GGA-PBE run on hexagonal tantalum niobium nitride Ta2NbN3 (P-62m) finished: volume per atom = 11.6 Å³ per atom
r2SCAN meta-GGA run on tetragonal hafnium tin oxide HfSnO4 (I41/a) finished: volume per atom = 11.3 Å³ per atom
GGA-PBEsol run on cubic strontium tantalum titanium oxide Sr2TaTiO6 (Fm-3m) finished: volume per atom = 12.5 Å³ per atom
DFT-LDA run on cubic intermetallic Nb3Cd (Pm-3n) finished: volume per atom = 17.4 Å³ per atom
MACE-MPA-0 (machine-learned potential) run on hexagonal ZrSiC2 (P63mc) finished: volume per atom = 13.3 Å³ per atom
GGA-PBEsol run on NiCu5 (C2/m) finished: volume per atom = 11.2 Å³ per atom
r2SCAN meta-GGA run on orthorhombic cadmium mercury sulfide CdHg2S3 (Cmc21) finished: volume per atom = 25.8 Å³ per atom
r2SCAN meta-GGA run on rhombohedral lanthanum zirconium oxide La4Zr3O12 (R-3) finished: volume per atom = 13.8 Å³ per atom